[DFT (PBEsol)] Ti-site-substituted SrTiO3 in the perovskite structure (1 Zr per 4 f.u.), (001) film at -3% biaxial strain, space group P4, pseudocubic axes a ≤ b (remark: not checked against measurements; for one orientation of the dopants; the cell is polar, so this may be a frozen ferroelectric's response; omits the quantum motion that keeps real SrTiO3 non-polar; includes local shifts around the defects): P_ionic from formal oxidation states = 14.4 μC cm⁻²
[DFT (LDA)] perovskite BaTiO3, (111) film clamped to the lattice of SrRuO3, space group R3m, pseudocubic axes a ≤ b ≤ c (remark: not checked against measurements; the cell is polar, so this may be a frozen ferroelectric's response): P_ionic from formal oxidation states = 11.4 μC cm⁻²
[DFT (LDA)] perovskite SrTiO3 with 2 Y for Sr and 2 Al for Ti in 8 formula units, one quasi-random cell, stress-free, space group P1, pseudocubic axes a ≤ b ≤ c (remark: not checked against measurements; the cell is polar, so this may be a frozen ferroelectric's response; omits the quantum motion that keeps real SrTiO3 non-polar; includes local shifts around the defects): P_ionic from formal oxidation states = 12.2 μC cm⁻²
[DFT (PBEsol)] perovskite CaTiO3 with 2 Nb for Ti and 1 Ca vacancy in 8 formula units, lowest arrangement found, stress-free, space group P1, pseudocubic axes a ≤ b ≤ c (remark: not checked against measurements; the cell is polar, so this may be a frozen ferroelectric's response; includes local shifts around the defects): P_ionic from formal oxidation states = 15.3 μC cm⁻²
[DFT (PBEsol)] TiO2 in the rutile structure with Al on 2 of the Ti sites and Cl on 2 of the O sites in 8 formula units, lowest arrangement found, stress-free, space group Cm, the ideal rutile cell's axes a ≤ b (remark: not checked against measurements; the cell is polar, so this may be a frozen ferroelectric's response; undoped rutile TiO2 comes out much too soft; includes local shifts around the defects): P_ionic from formal oxidation states = 23.4 μC cm⁻²
[r2SCAN+rVV10] Ruddlesden-Popper Sr2TiO4 with 1 Ca for Sr in 4 formula units, stress-free, space group Cm, the ideal Ruddlesden-Popper cell's axes a ≤ b (remark: not checked against measurements; the cell is polar, so this may be a frozen ferroelectric's response; includes local shifts around the defects): P_ionic from formal oxidation states = 3.6 μC cm⁻²
[r2SCAN+rVV10] Al-substituted rutile TiO2 (16-f.u. supercell, 2 Al_Ti, 1 oxygen vacancy), lowest arrangement found, (101) film strained 50% of the way to the lattice of IrO2, space group Cm, the ideal rutile cell's axes (remark: not checked against measurements; the rutile cell can't hold a distortion that may lower it; functionals give different space groups; for one orientation of the dopants; the cell is polar, so this may be a frozen ferroelectric's response; undoped rutile TiO2 comes out much too soft; includes local shifts around the defects): P_ionic from formal oxidation states = 7.7 μC cm⁻²
[DFT (PBEsol)] rutile-type TiO2, (110) film strained 25% of the way to the lattice of SnO2, space group Ima2, the ideal rutile cell's axes a ≤ b (remark: not checked against measurements; functionals disagree on whether it's polar; the cell is polar, so this may be a frozen ferroelectric's response; undoped rutile TiO2 comes out much too soft): P_ionic from formal oxidation states = 21.9 μC cm⁻²
[DFT (PBEsol)] perovskite-type SrTiO3, (111) film clamped to the lattice of BaSnO3, space group Cc, pseudocubic axes a ≤ b ≤ c (remark: not checked against measurements; the cell is polar, so this may be a frozen ferroelectric's response; omits the quantum motion that keeps real SrTiO3 non-polar): P_ionic from formal oxidation states = 42.1 μC cm⁻²
[DFT (PBEsol)] Sr-site-substituted SrTiO3 in the perovskite structure (4 Ba per 8 f.u.), one quasi-random cell, (001) film at +1% biaxial strain, space group Ama2, pseudocubic axes a ≤ b (remark: not checked against measurements; for one orientation of the dopants; the cell is polar, so this may be a frozen ferroelectric's response; omits the quantum motion that keeps real SrTiO3 non-polar; includes local shifts around the defects): P_ionic from formal oxidation states = 22.7 μC cm⁻²
[r2SCAN+rVV10] Ti-site-substituted SrTiO3 in the perovskite structure (1 Zr per 4 f.u.), (001) film clamped to the lattice of SrVO3, space group P4, pseudocubic axes a ≤ b (remark: not checked against measurements; for one orientation of the dopants; the cell is polar, so this may be a frozen ferroelectric's response; omits the quantum motion that keeps real SrTiO3 non-polar; includes local shifts around the defects): P_ionic from formal oxidation states = 15.0 μC cm⁻²
[DFT (PBEsol)] perovskite SrTiO3 with 1 Hf for Ti in 4 formula units, (001) film at 0% biaxial strain, space group P1, pseudocubic axes a ≤ b (remark: not checked against measurements; for one orientation of the dopants; the cell is polar, so this may be a frozen ferroelectric's response; omits the quantum motion that keeps real SrTiO3 non-polar; includes local shifts around the defects): P_ionic from formal oxidation states = 15.1 μC cm⁻²
[r2SCAN+rVV10] rutile-type TiO2 with 1 Si substituted for Ti per 8 formula units, (101) film clamped to the lattice of MoO2, space group P1, the ideal rutile cell's axes (remark: not checked against measurements; the cell is polar, so this may be a frozen ferroelectric's response; undoped rutile TiO2 comes out much too soft; includes local shifts around the defects): P_ionic from formal oxidation states = 5.1 μC cm⁻²
[r2SCAN+rVV10] SrTiO3–CaHfO3 perovskite superlattice with (111) orientation, 2 and 2 cation planes in turn, stress-free, space group R3, pseudocubic axes a ≤ b ≤ c (remark: not checked against measurements; the cell is polar, so this may be a frozen ferroelectric's response; omits the quantum motion that keeps real SrTiO3 non-polar): P_ionic from formal oxidation states = 26.7 μC cm⁻²
[DFT (PBEsol)] Ti-site-substituted SrTiO3 in the perovskite structure (1 Zr per 4 f.u.), (111) film clamped to the lattice of SrRuO3, space group P1, pseudocubic axes a ≤ b ≤ c (remark: not checked against measurements; for one orientation of the dopants; the cell is polar, so this may be a frozen ferroelectric's response; omits the quantum motion that keeps real SrTiO3 non-polar; includes local shifts around the defects): P_ionic from formal oxidation states = 10.9 μC cm⁻²
[DFT (LDA)] perovskite CaTiO3 supercell of 8 formula units with 2 Ti replaced by Al and 1 O removed, lowest arrangement found, stress-free, space group P1, pseudocubic axes a ≤ b ≤ c (remark: not checked against measurements; the cell is polar, so this may be a frozen ferroelectric's response; includes local shifts around the defects): P_ionic from formal oxidation states = 2.7 μC cm⁻²
[DFT (PBEsol)] perovskite SrHfO3 with 1 Y for Hf and 1 interstitial H in 8 formula units, lowest arrangement found, stress-free, space group P1, pseudocubic axes a ≤ b ≤ c (remark: not checked against measurements; the cell is polar, so this may be a frozen ferroelectric's response; includes local shifts around the defects): P_ionic from formal oxidation states = 1.9 μC cm⁻²
[DFT (LDA)] rutile-type TiO2–SnO2 superlattice with (001) interfaces, 3 and 3 cation planes in turn, stress-free, space group Amm2, the ideal rutile cell's axes a ≤ b (remark: not checked against measurements; the cell is polar, so this may be a frozen ferroelectric's response; undoped rutile TiO2 comes out much too soft): P_ionic from formal oxidation states = 6.7 μC cm⁻²
[DFT (LDA)] anatase TiO2 with 1 Hf for Ti in 8 formula units, (001) film at +2% biaxial strain, space group P2, the ideal anatase cell's axes a ≤ b (remark: not checked against measurements; the cell is polar, so this may be a frozen ferroelectric's response; includes local shifts around the defects): P_ionic from formal oxidation states = 1.9 μC cm⁻²
[r2SCAN+rVV10] SrO/BaO superlattice (rock salt, (110) orientation), 1 and 1 cation planes in turn, stress-free, space group P4mm, pseudocubic axes a ≤ b (remark: not checked against measurements; functionals disagree on how polar it is; the cell is polar, so this may be a frozen ferroelectric's response): P_ionic from formal oxidation states = 2.2 μC cm⁻²
[DFT (PBEsol)] Sr-site-substituted SrTiO3 in the perovskite structure (1 Ba per 4 f.u.), (111) film at -2% biaxial strain, space group Pm, pseudocubic axes a ≤ b ≤ c (remark: not checked against measurements; functionals disagree on how polar it is; for one orientation of the dopants; the cell is polar, so this may be a frozen ferroelectric's response; omits the quantum motion that keeps real SrTiO3 non-polar; includes local shifts around the defects): P_ionic from formal oxidation states = 10.9 μC cm⁻²
[r2SCAN+rVV10] rutile TiO2 with 4 Si for Ti in 8 formula units, one quasi-random cell, stress-free, space group Cm, the ideal rutile cell's axes a ≤ b (remark: not checked against measurements; the cell is polar, so this may be a frozen ferroelectric's response; undoped rutile TiO2 comes out much too soft; includes local shifts around the defects): P_ionic from formal oxidation states = 10.9 μC cm⁻²
[DFT (PBEsol)] Ti-site-substituted BaTiO3 in the perovskite structure (1 Hf per 8 f.u.), stress-free, space group R3m, pseudocubic axes a ≤ b ≤ c (remark: not checked against measurements; the cell is polar, so this may be a frozen ferroelectric's response; includes local shifts around the defects): P_ionic from formal oxidation states = 20.9 μC cm⁻²
[DFT (LDA)] perovskite SrTiO3 with 4 Ca for Sr in 8 formula units, one quasi-random cell, (110) film at +2% biaxial strain, space group P1, pseudocubic axes a ≤ b (remark: not checked against measurements; the perovskite cell's tilts and polarity may come from its cation order; for one orientation of the dopants; the cell is polar, so this may be a frozen ferroelectric's response; omits the quantum motion that keeps real SrTiO3 non-polar; includes local shifts around the defects): P_ionic from formal oxidation states = 28.3 μC cm⁻²